CaCl6PbRb2 (#14) | r2SCAN+rVV10 shifted to the HSE06 gap | static index of refraction (electronic only): 1.74 | high-frequency dielectric constant ε∞: 3.04 | index of refraction at 589 nm: 1.78 | double refraction at long wavelengths: 0.007 | optical birefringence at 589 nm: 0.008 | Abbe number Vd: 30
Na3PdRh3S8 (#166) | r2SCAN shifted to the HSE06 gap | static index of refraction (electronic only): 3.13 | high-frequency dielectric constant ε∞: 9.79 | index of refraction at 589 nm: 3.73 | double refraction at long wavelengths: 0.671 | optical birefringence at 589 nm: 1.320 | photon energy at which the direct absorption coefficient reaches 1 μm⁻¹: 1.50 eV
CuNa5O2Te (#123) | r2SCAN shifted to the HSE06 gap | static index of refraction (electronic only): 1.88 | high-frequency dielectric constant ε∞: 3.55 | index of refraction at 589 nm: 1.98 | double refraction at long wavelengths: 0.035 | optical birefringence at 589 nm: 0.039 | Abbe number Vd: 12
MgO6Y2Zr (#14) | r2SCAN shifted to the HSE06 gap | static index of refraction (electronic only): 1.96 | high-frequency dielectric constant ε∞: 3.86 | index of refraction at 589 nm: 2.00 | double refraction at long wavelengths: 0.049 | optical birefringence at 589 nm: 0.052 | Abbe number Vd: 46
AgBr4CoNa (#82) | r2SCAN+U+rVV10 shifted to the HSE06 gap | static index of refraction (electronic only): 1.81 | high-frequency dielectric constant ε∞: 3.27 | index of refraction at 589 nm: 1.85 | double refraction at long wavelengths: 0.085 | optical birefringence at 589 nm: 0.093 | Abbe number Vd: 26
BLiNiO3 (#2) | r2SCAN+U shifted to the HSE06 gap | static index of refraction (electronic only): 1.74 | high-frequency dielectric constant ε∞: 3.03 | index of refraction at 589 nm: 1.77 | double refraction at long wavelengths: 0.080 | optical birefringence at 589 nm: 0.088 | Abbe number Vd: 44
defect chalcopyrite In2Te4Zn | r2SCAN+rVV10 shifted to the HSE06 gap | static index of refraction (electronic only): 2.94 | high-frequency dielectric constant ε∞: 8.62 | index of refraction at 589 nm: 3.48 | double refraction at long wavelengths: 0.056 | optical birefringence at 589 nm: 0.067 | photon energy at which the direct absorption coefficient reaches 1 μm⁻¹: 1.79 eV
Cl8NbOP (#62) | r2SCAN+rVV10 shifted to the HSE06 gap | static index of refraction (electronic only): 1.91 | high-frequency dielectric constant ε∞: 3.65 | index of refraction at 589 nm: 1.99 | double refraction at long wavelengths: 0.123 | optical birefringence at 589 nm: 0.151 | Abbe number Vd: 15
GeSe (I4/m) | r2SCAN+rVV10 shifted to the HSE06 gap | static index of refraction (electronic only): 3.03 | high-frequency dielectric constant ε∞: 9.19 | index of refraction at 589 nm: 3.73 | double refraction at long wavelengths: 0.207 | optical birefringence at 589 nm: 0.610 | photon energy at which the direct absorption coefficient reaches 1 μm⁻¹: 1.82 eV; vs expt.: GeSe (Pnma): refractive index 4.25 (at 589 nm)
F6FeKNi (#149) | r2SCAN+U shifted to the HSE06 gap | static index of refraction (electronic only): 1.46 | high-frequency dielectric constant ε∞: 2.12 | index of refraction at 589 nm: 1.47 | double refraction at long wavelengths: 0.028 | optical birefringence at 589 nm: 0.031 | Abbe number Vd: 48
AtK3O6Rb2 (#12) | r2SCAN shifted to the HSE06 gap | static index of refraction (electronic only): 1.76 | high-frequency dielectric constant ε∞: 3.11 | index of refraction at 589 nm: 1.82 | double refraction at long wavelengths: 0.015 | optical birefringence at 589 nm: 0.020 | photon energy at which the direct absorption coefficient reaches 1 μm⁻¹: 3.14 eV
F9PdTl3Zn2 (#164) | r2SCAN shifted to the HSE06 gap | static index of refraction (electronic only): 1.83 | high-frequency dielectric constant ε∞: 3.35 | index of refraction at 589 nm: 1.87 | double refraction at long wavelengths: 0.011 | optical birefringence at 589 nm: 0.018 | Abbe number Vd: 28
O33Ta12W (#5) | r2SCAN shifted to the HSE06 gap | static index of refraction (electronic only): 2.06 | high-frequency dielectric constant ε∞: 4.25 | index of refraction at 589 nm: 2.12 | double refraction at long wavelengths: 0.059 | optical birefringence at 589 nm: 0.065 | Abbe number Vd: 28
GdLa3O14Zr4 (#166) | r2SCAN shifted to the HSE06 gap | static index of refraction (electronic only): 2.03 | high-frequency dielectric constant ε∞: 4.14 | index of refraction at 589 nm: 2.07 | double refraction at long wavelengths: 0.001 | optical birefringence at 589 nm: 0.001 | Abbe number Vd: 40
alpha-S3Tb2 | r2SCAN shifted to the HSE06 gap | static index of refraction (electronic only): 2.65 | high-frequency dielectric constant ε∞: 7.02 | index of refraction at 589 nm: 2.88 | double refraction at long wavelengths: 0.035 | optical birefringence at 589 nm: 0.044 | photon energy at which the direct absorption coefficient reaches 1 μm⁻¹: 2.09 eV
BrI3Ru (#11) | r2SCAN+rVV10 shifted to the HSE06 gap | static index of refraction (electronic only): 3.61 | high-frequency dielectric constant ε∞: 13.0 | index of refraction at 589 nm: 2.52 | double refraction at long wavelengths: 0.455 | optical birefringence at 589 nm: 0.551 | photon energy at which the direct absorption coefficient reaches 1 μm⁻¹: 1.00 eV